Calculated properties

r²SCAN+rVV10 gives monoclinic (P21/c) Hf0.5Zr0.5O2 with Ti on 12.5% of the cation sites (clamped to the polar phase's (001) plane at +2% biaxial strain, in its own lowest orientation, one quasi-random Hf14Zr14Ti4O64 cell) (remark: not checked against measurements) a mean static permittivity (at fixed strain) of 20.8, a static permittivity normal to the film (at fixed strain, with its long axis in the film's plane and its twofold axis in the film's plane) of 24.4, a mean optical permittivity of 4.94, a lowest principal static permittivity (at fixed strain) of 16.5, a middle principal static permittivity (at fixed strain) of 21.4 and a highest principal static permittivity (at fixed strain) of 24.6.
PBEsol gives HfO₂ in the tetragonal P42/nmc structure with Ba replacing 3.12% of the cations, charge-balanced by vacancies on 1.56% of the O sites (Hf₃₁BaO₆₃ SQS supercell, one configuration, matched to the polar phase's (001) plane at 0% biaxial strain, own lowest-energy orientation) (remark: the same calculation in r2SCAN+rVV10 missed its lab check; the tetragonal cell is distorted, and is tetragonal only on average) a mean static permittivity (at fixed strain) of 32.0, a static permittivity normal to the film (at fixed strain, with its fourfold axis in the film's plane) of 34.8, a lowest principal static permittivity (at fixed strain) of 25.5, a middle principal static permittivity (at fixed strain) of 34.0 and a highest principal static permittivity (at fixed strain) of 36.6.
r²SCAN+rVV10 gives polar orthorhombic (Pca21) ZrO₂ with Ce on 6.25% of the cation sites ((111) thin film under -2% biaxial strain, one quasirandom Zr₃₀Ce₂O₆₄ supercell) (remark: not checked against measurements) a mean static permittivity (at fixed strain) of 25.4, a static permittivity normal to the film (at fixed strain) of 26.6, a mean optical permittivity of 5.19, a static permittivity along the long axis a (at fixed strain) of 21.4, a static permittivity along b (at fixed strain) of 26.2 and a static permittivity along the polar axis c (at fixed strain) of 28.7.
r2SCAN gives polar orthorhombic (Pca21) Hf₀.₅Zr₀.₅O₂ with Y on 6.25% of the cation sites and compensating vacancies on 1.56% of the O sites ((111) thin film under -2% biaxial strain, one quasirandom Hf₁₅Zr₁₅Y₂O₆₃ supercell) (remark: not checked against measurements) a mean static permittivity (at fixed strain) of 22.6, a static permittivity normal to the film (at fixed strain) of 23.4, a mean optical permittivity of 4.80, a static permittivity along the long axis a (at fixed strain) of 19.4, a static permittivity along b (at fixed strain) of 23.6 and a static permittivity along the polar axis c (at fixed strain) of 24.8.